DFT results

* H2PbCo2As2O10 in No. 12: DFT (LDA) (remark: doubtful: it includes the strain energy of another functional's geometry) enthalpy of formation -1.32 eV/atom
* Ba3VO5 in No. 140: DFT (r2SCAN) highest spin magnetic moment among all atomic sites 0.930 μB
* LiCrSiO4 in No. 62: PBE+U lattice parameter along the a axis 10.19 Å, lattice constant b 5.773 Å, unit-cell edge length c 4.769 Å
* ZrNb2CN2 in No. 71: SCAN mean density of states in a window of roughly ±0.2 eV centred on E_F 0.360 states/eV per atom
* ordered In0.25Ga0.75P0.25As0.75 in No. 6, uniaxial strain ε = -2.25% along [010]: DFT (PBEsol) lattice parameter along the a axis 7.049 Å, lattice constant b 3.942 Å, unit-cell edge length c 7.062 Å, ρ 5.219 g/cc, average nearest-neighbor distance 2.428 Å, shortest In–X distance (X in the first shell) 2.521 Å
* L12 Ni3Ge, in the unit cell of Ni3Si: DFT (PBEsol) Fermi-surface average of v_F 1.695 10⁵ m/s, highest spin magnetic moment among all atomic sites 0.000 μB, Drude ħω_p (rms average over x, y and z) 1.879 eV, product of resistivity and electron mean free path, averaged over directions 24.29 10⁻¹⁶ Ω m²
* Na3Cl2I in No. 187: DFT (LDA) low-frequency dielectric constant 6.8
* Mo4Te3 in No. 166: PBE+D3(BJ) ρ 9.575 g/cc, average nearest-neighbor distance 2.662 Å, lattice parameter along the a axis 3.241 Å, unit-cell edge length c 43.84 Å, avg. 1NN shell distance (Mo site) 2.667 Å
* ordered Sc0.5In0.5N in No. 166: LAK mean atomic volume 12.3 Å³/atom
* zirconium(I) chloride in No. 216: PBE+D3(BJ) (remark: doubtful) Fermi-surface average of v_F 3.435 10⁵ m/s
* lanthanum lutetium oxide in No. 156: hybrid DFT (HSE06) calculated bandgap 5.76 eV [experiment: LaLuO3 (perovskite, Pnma): optical gap 5.6 eV]
* Zr8Al4CN3 in No. 164, in the unit cell of Ti8Al4CN3: DFT (r2SCAN) average nearest-neighbor distance 2.300 Å, average distance from the Zr site to its 3 nearest neighbors 2.153 Å